DFT results

SevenNet-l3i5 (machine-learned potential) run on ordered FeCo2In0.5Al0.5 in #166, (0001) biaxial strain, ε = +1.2% finished: atomic volume = 12.7 Å³ per atom